Simulation summary

- chalcopyrite CuInS2 (space group I-42d), Ir substituting for Cu, 1 in 8: r2SCAN+D3(BJ) calculated energy gap between occupied and unoccupied states 0.000 eV
- Mg4HgPbSe4Te2 (space group Cm): SevenNet-0 (machine-learned potential) polycrystalline shear wave velocity 1.546 km s⁻¹, Debye characteristic temperature from elastic data 164.1 K
- SnZrCl6 (space group R-3), Al_Sn, 1 out of 4: BEEF-vdW (remark: doubtful) ΔE_sub -0.1 eV
- ordered AgBr0.75I0.25 (space group I-42m), Br_I[0], 32-atom supercell, referenced to the pure elements: PET-OMat-S (machine-learned potential) formation enthalpy -0.2 eV
- FeRuCo4Ga8 (space group P4/mmm): DFT (r2SCAN) (remark: doubtful) ΔH_f -0.2 eV atom⁻¹
- (1 0 0)-oriented ordered Cd0.5Zn0.5O surface (space group Pna2_1), 11.8 Å thin film: hybrid DFT (HSE06) IP 6.3 eV
- CaPd4Al6 (space group P-6m2), Ni_Pd (9-fold site), 1 out of 12: BLYP (remark: doubtful: it includes the strain energy of another functional's geometry) ΔE_sub 0.3 eV
- Tl2ZrSe3 (space group P2_1/m), V_Zr[0], 24-atom supercell, referenced to the pure elements: r2SCAN+SOC (remark: doubtful: it includes the strain energy of another functional's geometry) formation enthalpy 6.8 eV